Simulation summary

## Σ35 (513)[11-2] symmetric tilt grain boundary in fcc Cu
PBEsol + Landauer transport results
remark: the same calculation in r2SCAN missed its lab check
specific resistance: 0.104 fΩ m²
mean electron reflection probability: 10.8 %
Landauer conductance per area: 1.032 ×10¹⁵ S/m²